First-principles data

Compound & System & Theory & Remark & Thermodynamically stable charge state with E$_{F}$ at the valence band maximum of amorphous InGaZnO$_{4}$ [e] & Equilibrium charge state at E$_{F}$ = E$_{C}$ in a-InGaZnO$_{4}$ [e] \\
\hline
Zn_Al point defect close to the interface of amorphous Al$_{2}$O$_{3}$ on amorphous InGaZnO$_{4}$ & d = 5.0 Å from interface 1 into a-Al$_{2}$O$_{3}$, local coordination 5 × O & DFT-r2SCAN & one site in one model; shallow levels aren't counted & 0.00 & -1 \\
near-interface C_O plus F in an a-SiO$_{2}$/a-InGaZnO$_{4}$ stack & 4.0 Å into the a-InGaZnO$_{4}$ from interface 1 & TASK & one site in one model; shallow levels aren't counted; includes a wider rearrangement of the stack & 5 & 3 \\